Relaxed structures from a DFT study of Ga on As's site at the As core of the perfect 60° dislocation in GaAs (F-43m)

They can include metastable forms and reference structures, such as a clean host or a free molecule. Learned potentials proposed many of the starting structures, and made any amorphous part.

The defect in the dipole's cell (As287Ga289), relaxed in r2SCAN:
576
Lattice="18.9511 -19.7375 -0.8986 22.6495 19.7375 0.508 0 0 16.0337" pbc="T T T"
As 24.814 -0.432 -0.212
As 23.005 -3.704 0.03
Ga 18.314 -2.877 0.029
Ga 25.313 -2.868 0.028
As 16.071 -3.74 0.125
As 20.663 -16.862 0.203
Ga 23.045 -16.033 0.206
As 23.197 -13.56 0.235
As 25.605 -10.261 0.236
Ga 20.925 -9.45 0.226
As 20.867 -6.989 0.174
As 27.954 -6.907 0.215
Ga 16.248 -6.186 0.239
Ga 23.173 -6.167 0.153
As 30.335 -3.427 0.196
Ga 16.135 -16.039 0.259
As 16.282 -13.585 0.319
Ga 25.554 -12.752 0.252
Ga 18.585 -12.741 0.261
As 18.622 -10.284 0.267
Ga 27.95 -9.424 0.278
Ga 30.298 -5.981 0.278
As 10.998 -0.778 0.323
Ga 14.062 -9.479 0.387
As 13.994 -7.053 0.403
Ga 11.594 -3.149 0.38
As 11.782 -10.299 0.499
Ga 9.473 -6.497 0.547
Ga 32.881 -2.735 0.492
As 9.444 -4.146 0.638
As 7.146 -7.098 0.692
As 40.446 -0.439 0.656
As 33.511 -0.317 0.729
Ga 35.926 0.442 0.685
As 36.472 2.864 0.828
Ga 5.158 -2.876 0.858
As 5.62 -0.443 1.027
Ga 1.226 0.437 1.045
Ga 32.143 3.962 0.998
As 32.134 6.35 1.048
Ga 34.448 7.034 0.951
As 8.802 2.779 1.103
As 29.906 3.102 1.136
Ga 29.801 10.242 1.143
Ga 7.98 0.362 1.208
Ga 27.556 7.054 1.23
As 27.51 9.469 1.243
Ga 11.313 3.495 1.296
As 11.312 6.034 1.269
Ga 13.652 6.941 1.342
As 13.657 9.46 1.283
Ga 22.971 10.277 1.344
Ga 25.326 13.58 1.325
Ga 25.439 3.735 1.414
As 18.403 6.155 1.416
As 25.306 6.177 1.35
Ga 20.71 6.982 1.406
As 20.667 9.442 1.374
Ga 16.003 10.28 1.353
As 23.023 12.732 1.369
As 16.064 12.767 1.355
Ga 18.427 13.559 1.393
As 25.492 16.03 1.399
As 16.249 2.842 1.487
As 23.203 2.857 1.512
Ga 18.553 3.69 1.506
As 18.626 16.022 1.452
Ga 21.004 16.863 1.457
As 14.375 -0.513 1.695
Ga 16.636 0.391 1.717
Ga 23.609 0.42 1.748
As 21.351 -0.439 1.774
As 28.268 -0.355 1.787
As 19.506 -3.714 2.047
Ga 21.783 -2.88 2.005
As 26.598 -3.65 2.076
Ga 14.882 -2.925 2.11
Ga 28.945 -2.766 2.13
Ga 30.271 0.9 2.069
As 17.215 -16.884 2.25
Ga 19.553 -16.025 2.215
Ga 22.046 -12.733 2.237
As 22.093 -10.265 2.232
Ga 24.42 -9.444 2.231
As 17.41 -7.01 2.236
As 24.383 -6.969 2.172
Ga 19.689 -6.17 2.171
Ga 26.71 -6.128 2.196
As 19.717 -13.564 2.257
Ga 15.185 -12.733 2.337
As 29.118 -10.292 2.304
Ga 17.48 -9.458 2.276
As 31.476 -6.872 2.314
As 15.197 -10.298 2.37
Ga 12.838 -6.249 2.422
As 12.69 -3.825 2.433
Ga 10.637 -9.53 2.531
Ga 33.857 -6.114 2.455
As 34.019 -3.631 2.503
Ga 9.6 -0.87 2.484
As 10.593 -7.134 2.581
Ga 8.527 -3.051 2.611
Ga 36.459 -2.86 2.563
Ga 6.085 -6.211 2.717
As 36.984 -0.432 2.678
Ga 39.371 0.419 2.668
As 6.227 -3.791 2.79
Ga 32.578 0.727 2.776
Ga 35.471 3.783 2.852
As 35.544 6.204 2.933
As 2.301 -0.422 3.046
As 33.178 3.082 2.971
Ga 4.706 0.398 3.103
As 5.236 2.849 3.102
Ga 7.673 3.651 3.103
Ga 30.997 7.106 3.077
As 30.961 9.506 3.131
Ga 28.761 3.895 3.158
As 7.764 6.139 3.169
As 28.718 6.302 3.218
Ga 10.139 6.924 3.248
As 24.112 9.452 3.34
Ga 12.49 10.338 3.266
Ga 26.395 10.298 3.264
As 26.434 12.732 3.303
As 12.678 2.78 3.351
As 26.595 2.912 3.425
Ga 15.009 3.668 3.447
As 14.888 6.149 3.37
As 21.88 6.16 3.416
Ga 17.215 6.982 3.407
Ga 24.16 7.005 3.359
As 17.184 9.456 3.366
Ga 19.513 10.27 3.379
As 19.575 12.733 3.393
Ga 21.905 13.565 3.385
As 22.105 16.022 3.449
Ga 24.443 16.886 3.427
As 19.761 2.862 3.537
Ga 22.036 3.705 3.501
Ga 13.17 0.348 3.638
Ga 20.148 0.415 3.736
Ga 27.036 0.498 3.738
As 17.884 -0.438 3.757
As 24.814 -0.431 3.796
As 23.006 -3.703 4.038
Ga 18.318 -2.875 4.028
Ga 25.313 -2.866 4.037
As 16.079 -3.749 4.113
As 20.668 -16.863 4.207
Ga 23.053 -16.026 4.198
As 23.197 -13.556 4.241
As 25.607 -10.261 4.247
Ga 20.926 -9.45 4.234
As 20.867 -6.989 4.181
As 27.955 -6.906 4.226
Ga 16.253 -6.193 4.24
Ga 23.173 -6.166 4.161
As 30.335 -3.425 4.205
Ga 16.134 -16.038 4.266
As 16.281 -13.583 4.326
Ga 25.555 -12.751 4.265
Ga 18.585 -12.74 4.267
As 18.622 -10.283 4.274
Ga 27.951 -9.423 4.291
Ga 30.298 -5.98 4.288
Ga 14.064 -9.483 4.387
As 13.998 -7.06 4.394
As 11.099 -0.635 4.378
As 11.784 -10.3 4.508
Ga 11.572 -3.032 4.497
Ga 32.88 -2.734 4.501
Ga 9.454 -6.349 4.61
As 7.152 -7.055 4.711
As 9.39 -3.962 4.687
As 40.448 -0.437 4.663
As 33.512 -0.317 4.738
Ga 35.926 0.443 4.692
Ga 5.237 -2.843 4.808
As 36.471 2.865 4.836
As 6.021 -0.492 4.956
Ga 1.227 0.433 5.046
Ga 8.833 0.422 5.039
Ga 32.141 3.963 5.007
Ga 34.447 7.034 4.958
As 8.95 2.871 5.123
As 29.905 3.103 5.145
As 32.133 6.351 5.058
Ga 27.563 7.069 5.24
Ga 29.812 10.276 5.157
Ga 11.42 3.567 5.315
As 11.345 6.082 5.28
As 13.668 9.479 5.293
As 27.521 9.489 5.254
Ga 25.347 13.588 5.323
Ga 25.442 3.742 5.423
As 18.409 6.164 5.426
As 25.312 6.186 5.359
Ga 13.678 6.969 5.353
Ga 20.715 6.989 5.416
As 20.673 9.449 5.383
Ga 16.013 10.291 5.362
Ga 22.978 10.284 5.352
As 23.039 12.739 5.375
As 16.07 12.774 5.364
Ga 18.432 13.564 5.401
As 25.554 16.035 5.389
As 16.259 2.852 5.499
As 23.206 2.862 5.522
Ga 18.56 3.699 5.518
As 18.631 16.025 5.46
Ga 21.009 16.865 5.463
As 14.473 -0.517 5.655
Ga 16.698 0.407 5.731
As 21.352 -0.435 5.783
As 28.266 -0.354 5.797
Ga 23.61 0.424 5.757
Ga 21.783 -2.876 6.011
As 19.506 -3.712 6.051
As 26.597 -3.649 6.085
Ga 14.922 -2.929 6.104
Ga 28.944 -2.765 6.139
Ga 30.269 0.9 6.078
Ga 19.554 -16.023 6.214
Ga 22.046 -12.733 6.244
As 22.093 -10.265 6.239
Ga 24.421 -9.444 6.24
As 17.411 -7.01 6.243
As 24.383 -6.968 6.181
Ga 19.689 -6.167 6.177
Ga 26.71 -6.128 6.206
As 17.216 -16.884 6.254
As 19.716 -13.563 6.263
Ga 15.185 -12.731 6.344
As 29.118 -10.295 6.316
Ga 17.48 -9.458 6.284
As 31.475 -6.873 6.323
As 15.198 -10.296 6.375
Ga 12.863 -6.279 6.421
As 12.746 -3.865 6.428
Ga 10.636 -9.523 6.53
Ga 33.856 -6.114 6.464
As 34.018 -3.632 6.511
As 10.603 -7.122 6.58
Ga 36.459 -2.862 6.569
Ga 6.071 -6.207 6.742
As 36.983 -0.434 6.684
Ga 39.369 0.419 6.671
As 6.144 -3.776 6.833
Ga 8.445 -3.101 6.768
Ga 32.577 0.727 6.784
Ga 4.834 0.383 6.942
Ga 35.47 3.783 6.859
As 35.544 6.205 6.94
As 2.384 -0.427 6.996
As 33.178 3.081 6.979
As 5.256 2.844 7.078
Ga 7.683 3.621 7.138
Ga 30.998 7.111 7.085
As 30.963 9.511 7.139
As 9.057 -0.734 7.174
Ga 28.761 3.898 7.168
As 7.775 6.12 7.167
As 28.719 6.305 7.227
Ga 10.145 6.92 7.264
As 24.113 9.455 7.35
Ga 12.489 10.337 7.278
Ga 26.395 10.303 7.275
As 26.425 12.737 7.32
As 12.678 2.727 7.355
As 26.595 2.914 7.434
As 14.885 6.138 7.38
As 21.882 6.163 7.425
Ga 17.211 6.978 7.418
Ga 24.162 7.008 7.368
As 17.184 9.454 7.375
Ga 19.514 10.27 7.388
As 19.58 12.735 7.4
Ga 21.913 13.568 7.388
As 22.127 16.024 7.446
Ga 24.477 16.889 7.403
Ga 13.145 0.25 7.526
As 19.764 2.864 7.548
Ga 14.996 3.651 7.463
Ga 22.038 3.708 7.511
Ga 27.035 0.5 7.748
As 17.901 -0.438 7.778
As 24.812 -0.428 7.807
Ga 20.159 0.418 7.754
As 23.004 -3.7 8.045
Ga 18.328 -2.877 8.039
Ga 25.312 -2.864 8.045
As 16.091 -3.749 8.126
As 20.674 -16.865 8.201
Ga 23.057 -16.044 8.19
As 23.201 -13.569 8.239
Ga 20.925 -9.448 8.24
As 20.867 -6.986 8.188
As 27.953 -6.909 8.235
Ga 16.261 -6.192 8.25
Ga 23.172 -6.162 8.167
As 30.333 -3.427 8.213
Ga 16.136 -16.039 8.269
As 16.283 -13.584 8.331
Ga 25.559 -12.764 8.266
Ga 18.585 -12.739 8.274
As 18.623 -10.282 8.282
As 25.606 -10.269 8.251
Ga 27.949 -9.426 8.301
Ga 30.297 -5.982 8.297
Ga 14.069 -9.488 8.397
As 14.009 -7.066 8.406
As 11.784 -10.294 8.51
Ga 11.648 -3.041 8.451
Ga 32.879 -2.736 8.509
As 11.137 -0.674 8.453
Ga 9.469 -6.377 8.616
As 40.473 -0.44 8.647
As 7.157 -7.056 8.722
As 9.464 -3.992 8.732
As 33.509 -0.318 8.745
Ga 35.923 0.44 8.697
As 36.474 2.86 8.839
Ga 5.174 -2.863 8.871
Ga 1.268 0.429 9.005
Ga 32.143 3.964 9.014
Ga 34.447 7.037 8.963
As 5.723 -0.441 9.06
Ga 8.129 0.359 9.131
As 32.134 6.352 9.065
As 8.835 2.76 9.164
As 29.907 3.102 9.153
Ga 27.563 7.07 9.25
Ga 29.813 10.275 9.166
Ga 11.363 3.467 9.314
As 11.317 6.017 9.286
As 13.658 9.457 9.302
As 27.522 9.489 9.263
Ga 25.333 13.586 9.341
Ga 25.442 3.743 9.433
As 18.405 6.158 9.435
As 25.312 6.186 9.369
Ga 13.653 6.936 9.358
Ga 20.711 6.986 9.425
As 20.669 9.446 9.393
Ga 16.004 10.279 9.37
Ga 22.975 10.281 9.362
As 23.028 12.737 9.386
As 16.066 12.766 9.371
Ga 18.43 13.56 9.406
As 25.505 16.039 9.415
As 16.251 2.842 9.509
As 23.206 2.862 9.532
Ga 18.552 3.693 9.527
As 18.635 16.023 9.461
Ga 21.017 16.864 9.456
As 14.438 -0.533 9.643
Ga 16.668 0.394 9.732
As 21.35 -0.435 9.802
As 28.267 -0.353 9.805
Ga 23.609 0.424 9.772
Ga 21.785 -2.876 10.023
As 19.51 -3.712 10.065
As 26.596 -3.648 10.093
Ga 14.925 -2.927 10.117
Ga 28.944 -2.765 10.147
Ga 30.27 0.9 10.09
Ga 19.556 -16.028 10.216
Ga 22.045 -12.737 10.245
As 22.092 -10.268 10.244
Ga 24.418 -9.442 10.241
As 24.381 -6.966 10.186
Ga 19.692 -6.168 10.188
Ga 26.709 -6.127 10.213
As 17.217 -16.886 10.258
As 19.716 -13.566 10.267
As 29.116 -10.309 10.322
Ga 17.484 -9.458 10.293
As 17.415 -7.009 10.254
As 31.474 -6.879 10.331
Ga 15.19 -12.739 10.351
As 15.204 -10.306 10.381
Ga 12.866 -6.281 10.429
As 12.75 -3.869 10.43
Ga 10.638 -9.533 10.537
Ga 33.855 -6.118 10.47
As 34.02 -3.635 10.517
As 10.609 -7.134 10.591
Ga 36.462 -2.863 10.572
As 36.991 -0.435 10.683
Ga 39.381 0.416 10.661
Ga 6.071 -6.215 10.752
Ga 8.457 -3.106 10.781
Ga 32.579 0.726 10.793
As 6.155 -3.783 10.852
Ga 35.474 3.776 10.862
As 35.549 6.196 10.939
As 2.273 -0.419 11.038
As 33.18 3.08 10.985
As 9.041 -0.738 11.13
Ga 4.644 0.437 11.055
As 5.212 2.864 11.111
Ga 30.998 7.106 11.092
As 30.964 9.507 11.146
Ga 7.653 3.628 11.159
Ga 28.762 3.896 11.175
As 7.759 6.121 11.183
As 28.719 6.303 11.235
Ga 10.136 6.898 11.268
Ga 12.485 10.327 11.285
Ga 26.393 10.3 11.283
As 26.423 12.735 11.329
As 12.659 2.706 11.364
As 26.596 2.912 11.442
As 14.873 6.128 11.387
As 21.879 6.159 11.434
Ga 17.202 6.969 11.425
Ga 24.158 7.005 11.377
As 17.176 9.446 11.383
As 24.11 9.453 11.358
Ga 19.506 10.264 11.396
As 19.569 12.729 11.409
Ga 21.899 13.562 11.399
Ga 24.429 16.885 11.432
Ga 13.13 0.237 11.533
Ga 14.978 3.642 11.466
Ga 22.032 3.704 11.52
As 22.095 16.02 11.46
As 19.757 2.86 11.557
As 17.868 -0.441 11.791
As 24.813 -0.43 11.817
Ga 20.134 0.414 11.766
Ga 27.036 0.498 11.757
Ga 18.325 -2.876 12.049
As 16.088 -3.745 12.141
As 23.004 -3.703 12.057
Ga 25.311 -2.866 12.055
As 20.653 -16.861 12.219
Ga 23.029 -16.019 12.218
Ga 20.926 -9.453 12.25
As 20.866 -6.99 12.2
As 27.954 -6.908 12.24
Ga 23.172 -6.167 12.178
As 30.336 -3.427 12.22
Ga 16.14 -16.041 12.28
As 16.283 -13.585 12.344
As 23.191 -13.551 12.253
Ga 18.587 -12.743 12.284
Ga 25.548 -12.74 12.271
As 18.622 -10.284 12.293
As 25.602 -10.253 12.256
Ga 27.95 -9.426 12.304
Ga 16.261 -6.19 12.26
Ga 30.298 -5.982 12.303
Ga 14.075 -9.5 12.401
As 14.016 -7.08 12.407
Ga 11.634 -3.037 12.445
As 11.796 -10.323 12.502
Ga 32.884 -2.735 12.516
As 11.114 -0.664 12.463
Ga 9.467 -6.39 12.621
As 7.155 -7.065 12.73
As 9.46 -4.005 12.739
As 40.425 -0.44 12.669
Ga 35.937 0.441 12.704
As 33.52 -0.318 12.751
As 36.475 2.865 12.85
Ga 5.153 -2.867 12.878
Ga 1.19 0.441 13.044
Ga 32.143 3.958 13.021
Ga 34.453 7.015 12.963
As 5.679 -0.447 13.066
Ga 8.103 0.307 13.098
As 32.135 6.345 13.07
As 8.806 2.73 13.167
As 29.907 3.097 13.159
Ga 29.813 10.266 13.173
Ga 11.325 3.442 13.314
As 11.309 6.001 13.296
Ga 27.561 7.065 13.257
As 13.653 9.449 13.31
As 27.52 9.484 13.271
Ga 25.326 13.58 13.349
Ga 25.441 3.739 13.44
As 18.397 6.151 13.443
As 25.311 6.183 13.376
Ga 13.643 6.926 13.366
Ga 20.705 6.98 13.432
As 20.664 9.44 13.4
Ga 15.998 10.273 13.378
Ga 22.969 10.276 13.369
As 23.021 12.732 13.394
As 16.061 12.761 13.38
Ga 18.422 13.556 13.417
As 25.49 16.031 13.422
As 16.235 2.836 13.516
As 23.205 2.859 13.538
Ga 18.541 3.685 13.535
As 18.621 16.019 13.474
Ga 20.996 16.861 13.476
As 14.37 -0.531 13.705
As 21.345 -0.438 13.806
As 28.27 -0.356 13.812
Ga 16.624 0.385 13.75
Ga 23.605 0.421 13.777
Ga 21.78 -2.879 14.033
As 19.502 -3.712 14.077
As 26.598 -3.65 14.101
Ga 14.919 -2.924 14.131
Ga 30.275 0.895 14.092
Ga 19.552 -16.026 14.239
As 24.382 -6.968 14.197
Ga 19.688 -6.169 14.198
Ga 26.71 -6.129 14.221
Ga 28.946 -2.767 14.154
As 17.214 -16.886 14.275
As 19.716 -13.565 14.283
Ga 22.045 -12.734 14.264
As 22.092 -10.266 14.257
As 29.116 -10.303 14.328
Ga 17.479 -9.457 14.304
Ga 24.419 -9.444 14.255
As 17.408 -7.007 14.268
As 31.474 -6.877 14.338
Ga 15.186 -12.733 14.364
As 15.197 -10.297 14.401
Ga 12.87 -6.305 14.424
As 12.754 -3.894 14.406
Ga 10.648 -9.581 14.526
Ga 33.854 -6.117 14.48
As 34.017 -3.634 14.528
As 10.627 -7.195 14.562
Ga 36.457 -2.862 14.588
As 36.984 -0.434 14.703
Ga 39.37 0.418 14.694
Ga 6.061 -6.23 14.757
Ga 8.426 -3.135 14.778
Ga 32.584 0.726 14.797
As 6.126 -3.802 14.852
Ga 35.473 3.782 14.876
As 2.248 -0.418 15.042
As 33.18 3.081 14.995
As 35.545 6.204 14.957
Ga 4.612 0.444 15.057
As 5.205 2.868 15.116
Ga 7.642 3.657 15.146
Ga 30.996 7.095 15.098
As 8.847 -0.739 15.175
Ga 28.761 3.889 15.182
As 7.752 6.144 15.176
As 28.716 6.295 15.242
As 30.963 9.492 15.151
Ga 10.131 6.907 15.268
Ga 12.485 10.331 15.291
Ga 26.387 10.292 15.29
As 26.413 12.725 15.336
As 12.635 2.719 15.39
As 26.594 2.908 15.45
As 14.868 6.123 15.396
As 21.877 6.156 15.44
Ga 17.2 6.965 15.433
Ga 24.156 7 15.384
As 17.174 9.443 15.391
As 24.105 9.447 15.365
Ga 19.505 10.262 15.405
As 19.568 12.727 15.418
Ga 21.897 13.56 15.409
Ga 24.427 16.883 15.445
Ga 14.975 3.636 15.479
Ga 22.033 3.701 15.526
As 22.092 16.018 15.47
Ga 13.111 0.278 15.647
As 19.757 2.858 15.561
As 17.865 -0.442 15.792
Ga 20.134 0.411 15.77
Ga 27.036 0.495 15.763
